According to r²SCAN+U, the (01-12) surface of NiMnF6 (R-3) (ending in F over 2 F, from the bulk band edges) has an IP of 9.59 eV.

At the DFT-HSE06 level, the (111) surface of monoclinic Ca2ZrTiN4 (#10) (terminated by 2 N, with Ca2ZrTi beneath, from the bulk band edges) shows an IP of 3.62 eV.

According to DFT-r2SCAN, the (10-11) surface of nowackiite (Cu6Zn3As4S12) (AsS-terminated, with As beneath, from the bulk band edges) has an IP of 5.77 eV.

According to DFT-r2SCAN, the (001) surface of SrCaCu(PO4)2 (P-1) (ending in Sr over 2 O, from the bulk band edges) has an IP of 5.44 eV.

According to DFT-HSE06, the (001) surface of orthorhombic Ca3AlSb3 (#62) (Ca-terminated, with CaSb beneath, from the bulk band edges) has an IP of 2.76 eV.

At the DFT-HSE06 level, the (101) surface of tetragonal Ag2GaAlSe4 (#82) (Se-terminated, with Al beneath, from the bulk band edges) shows an IP of 6.28 eV.

According to DFT-r2SCAN, the (110) surface of monoclinic In2GeS4 (#12) (terminated by a half-occupied layer of Ge, with S beneath, from the bulk band edges) has an IP of 5.20 eV.

According to DFT-HSE06, the (20-1) surface of monoclinic Ag2Al2Te3Se (#5) (Ag-terminated, with Se beneath, from the bulk band edges) has an IP of 5.71 eV.

At the DFT-HSE06 level, the (001) surface of orthorhombic CsTmSiS4 (#19) (Cs-terminated, with S beneath, from the bulk band edges) (remark: 4f levels left out) shows an IP of 4.25 eV.

According to DFT-HSE06, the (101) surface of K2NiF4-type Ca2SiO4 (I4/mmm) (ending in half a plane of Ca over O, from the bulk band edges) has an IP of 4.10 eV.

According to r²SCAN+rVV10, the (001) surface of tetragonal CuInGeSe4 (#82) (terminated by a half-occupied layer of Ge, with 2 Se beneath, from the bulk band edges) has an IP of 5.41 eV.

At the DFT-HSE06 level, the (001) surface of CuSiF6·4H2O (P21/c) (ending in FH2 over FO, from the bulk band edges) shows an IP of 8.36 eV.

According to DFT-HSE06, the (010) surface of n = 3 Ruddlesden-Popper Ca4Ti3O10 (terminated by 3 O, with 2 Ca beneath, from the bulk band edges) has an IP of 7.33 eV.

At the DFT-HSE06 level, the (10-1) surface of BiAl(BO3)2 (C2) (ending in O over O, from the bulk band edges) shows an IP of 9.24 eV.

According to DFT-HSE06, the (11-2) surface of α-BaSn(PO4)2 (O-terminated, with O and 2 O beneath, from the bulk band edges) has an IP of 8.82 eV.

At the DFT-HSE06 level, the (001) surface of triclinic CaSn2O5 (#2) (O-terminated, with Sn beneath, from the bulk band edges) shows an IP of 8.74 eV.

At the r²SCAN+rVV10 level, the (100) surface of monoclinic C4H4CdN4O6 (#14) (terminated by a half-occupied layer of O, with N, O, O, O, H, H, a half-occupied layer of O and H beneath, from the bulk band edges) shows an IP of 7.69 eV.

At the DFT-HSE06 level, the (0001) surface of trigonal CaMnTeO6 (#149) (terminated by a half-occupied layer of Ca, with 3 O beneath, from the bulk band edges) shows an IP of 6.13 eV.

According to DFT-HSE06, the (100) surface of orthorhombic Rb3AsO4 (#62) (O-terminated, with 2 Rb beneath, from the bulk band edges) has an IP of 6.38 eV.

According to DFT-HSE06, the (001) surface of Ba2TbNbO6 (I4/m) (ending in TbNbO4 over O, from the bulk band edges) (remark: 4f levels left out) has an IP of 6.19 eV.

At the DFT-HSE06 level, the (001) surface of LiNO3·3H2O (Cmcm) (ending in half a plane of Li over O, from the bulk band edges) shows an IP of 7.93 eV.

According to DFT-r2SCAN, the (100) surface of orthorhombic Ca2Si (Pnma) (ending in Ca over Ca, from the bulk band edges) has an IP of 2.40 eV.

At the DFT-HSE06 level, the (100) surface of triclinic C20H44Li2N4 (#2) (terminated by H (out of 3 H), with 2 H (out of 3 H) and CH beneath, from the bulk band edges) shows an IP of 4.10 eV.

At the r²SCAN+rVV10 level, the (010) surface of AgC2S2O6F6 (P-1) (ending in O over F, from the bulk band edges) shows an IP of 8.19 eV.

According to DFT-HSE06, the (110) surface of Al2BiSb (I-42d) (ending in Al2BiSb over Al2BiSb, from the bulk band edges) has an IP of 4.89 eV.

At the DFT-r2SCAN level, the (11-20) surface of rhombohedral MgZrO3 (#161) (O-terminated, with 2 O beneath, from the bulk band edges) shows an IP of 7.58 eV.

According to DFT-HSE06, the (33-1) surface of monoclinic MgBe2Se3 (#9) (Se-terminated, with MgBe2Se beneath, from the bulk band edges) has an IP of 6.55 eV.

According to r²SCAN+rVV10, the (10-11) surface of rhombohedral CsGdS2 (#166) (terminated by a half-occupied layer of Cs, with S beneath, from the bulk band edges) has an IP of 4.26 eV.

According to DFT-HSE06, the (011) surface of triclinic C10H8CoN6O4S2 (#2) (terminated by a half-occupied layer of S, with a half-occupied layer of CN, a half-occupied layer of Co, a half-occupied layer of CN, a half-occupied layer of S and HO beneath, from the bulk band edges) has an IP of 6.15 eV.

According to DFT-r2SCAN, the (001) surface of monoclinic HfS2 (#11) (S-terminated, with Hf beneath, from the bulk band edges) has an IP of 6.90 eV.

At the DFT-HSE06 level, the (10-1) surface of CuWO3F2 (P21/m) (ending in 2 F over W, from the bulk band edges) shows an IP of 9.02 eV.

According to DFT-r2SCAN, the (100) surface of rocksalt YN (YN-terminated, with YN beneath, from the bulk band edges) has an IP of 3.41 eV.